Calculated properties

Compound, Symmetry, Case, Functional, Remark, Result
Ba₂CoO₃, Immm, -, "HSE06, on the structure from r2SCAN+rVV10, of the electrons alone, at long wavelengths", -, birefringence magnitude 0.026; real part of the refractive index 2.073
RbMoBr₆, R3̄m, -, r2SCAN+U+rVV10, the magnetic order is undecided, maximum local magnetic moment 1.18 μ_B; J_s 0.05 T; absolute value of the spin polarization at E_F 96 %; magnetic energy difference ΔE = E_other − E_FM (lowest-energy other order) 4 meV per magnetic atom
Gd2H4S, R-3m, -, r2SCAN, -, bulk modulus 88 GPa
MnPt₃O₆, Cmmm, -, r2SCAN+U, without scattering by spins, "BTE-calculated LTC along the a axis at 300 K using r2SCAN+U 30.83 W/(m·K); r2SCAN+U phonon thermal conductivity in the b direction at 300 K from the Boltzmann transport equation 23.34 W/(m·K); phonon thermal conductivity in the c direction at 300 K from the BTE with r2SCAN+U force constants 40.66 W/(m·K); lattice thermal conductivity along the most conductive direction at 300 K (BTE, r2SCAN+U) 40.66 W/(m·K); directionally averaged isotopically pure lattice thermal conductivity κ_lat at 300 K from the Boltzmann transport equation with r²SCAN+U 31.84 W/(m·K)"
Mg₂WO₅(110), Cmcm, -, r2SCAN, -, surface energy σ 0.73 J m⁻²
orthorhombic barium metagermanate, -, -, HSE06, -, calculated direct band gap 5.55 eV; calculated E_gap with SO coupling 5.48 eV
CaHoV₂O₆, P2₁, -, "HSE06, on the structure from r2SCAN+U, of the electrons alone, at long wavelengths", -, real part of the refractive index 2.338; birefringence magnitude 0.121
CaLaMgTaO₆, Pc, -, HSE06, -, atomic volume 12.3 Å³/atom
MgZr₂O₅, Cmcm, -, first-order quasi-harmonic phonons in HSE06 (with r2SCAN's k-mesh correction), -, "max. CLTE in any direction (300 K, HSE06) 8.5 ppm/°C"
MgZnPtO₄, Imma, "temperature: 300, grain: 20, mass of: Pt, mass: 24.3", "Boltzmann equation in r2SCAN, with Pt's mass set to 24.3", -, "orientation-averaged phonon thermal conductivity at 300 K from the Boltzmann transport equation using r²SCAN and a modified mass for one element 23.30 W/(m·K); phonon thermal conductivity κ_ph in the highest-κ direction at 300 K, from the Boltzmann equation with r2SCAN and a modified mass for one element 27.80 W/(m·K); smallest principal component of the lattice thermal conductivity tensor at 300 K from the Boltzmann transport equation with r²SCAN and a modified mass for one element 20.14 W/(m·K); ratio of maximum to minimum directional lattice thermal conductivity at 300 K from the Boltzmann transport equation with r2SCAN and an altered atomic mass for one element 1.38; κ_lat (avg., isotopically pure, 300 K, r2SCAN-BTE, mass of one element modified) 23.90 W/(m·K); average phonon linewidth-to-frequency ratio at 300 K from the r2SCAN Boltzmann transport equation with the mass of one element modified 0.94 %"
Heusler Ni₂MnSb, Fm3̄m, -, r2SCAN+DMFT at 600 K with a fixed double counting, -, "sensitivity of the electrical resistivity to a factor-of-ten decrease in the assumed scattering rate 24 %; paramagnetic PF (DMFT, 600 K) 4.9 μW/(cm K²); electronic contribution to the thermal conductivity at 600 K (DMFT) 12.51 W/(m·K)"
chalcopyrite-type zinc silicon diphosphide, -, -, Boltzmann equation in r2SCAN, -, "ratio of coherence conductivity κ_c to total lattice thermal conductivity κ_L at 300 K (BTE with the r2SCAN functional) 0.58 %; lattice thermal conductivity anisotropy ratio κ_max/κ_min at 300 K (BTE, r2SCAN) 1.01; 300 K lattice thermal conductivity (LTC) in the lowest-κ direction from r2SCAN Boltzmann transport calculations 27.64 W/(m·K); ⟨Γ/ω⟩ (phonon BTE, r2SCAN, 300 K) 0.62 %; direction-averaged lattice contribution to the thermal conductivity at 300 K from Boltzmann transport theory at the r2SCAN level 27.76 W/(m·K)"